Computed values

## ordered ZnSe0.6S0.2Te0.2 (Cm, No. 8)
PBEsol results
remark: without LO-TO splitting
top optical phonon: 308 cm-1

## ordered AgGa0.5Al0.5Se2 (I-4, No. 82)
PET-OMat-S+D3(BJ) (machine-learned potential) results
remark: without LO-TO splitting
top optical phonon: 351 cm-1

## Mg3GeN3 (R-3, No. 148)
r2SCAN results
hole mass (harmonic mean over directions): 1.172 m_e

## ordered Rb0.5K1.5N2F (Cm, No. 8), at 10 GPa
LDA results
density of states within about 0.2 eV of the Fermi level: 0.331 states/eV per atom

## K2Na2Cd4BiAs3 (I4mm, No. 107)
PET-OMat-S (machine-learned potential) results
bulk modulus: 22 GPa

## TaNb2Al (P4/mmm, No. 123)
r2SCAN+SOC results
volume: 17.4 Å³/atom

## NaAlSe2 (R-3m)
PBEsol results
static permittivity: 13.5

## ordered Mg0.5Cd0.5O (R-3m, No. 166)
MS2 results
volume: 11.2 Å³/atom